crystal; system; method; remark; C_Q(¹⁷O) [MHz]
amorphous InGaZnO4 of low density (5.24 g/cm³); "O atom (bonded to 3 In and 1 Zn; 3.95 Å from the defect) at interstitial H (charge -1; as H on metal; nearest metals Ga at 1.6 Å, Ga at 2.5 Å, In at 2.7 Å, Ga at 3.2 Å and Ga at 3.8 Å)"; LAK on r²SCAN geometries; "such values missed their lab check; a learned potential made the glass; usually not the lowest form at this charge"; -2.33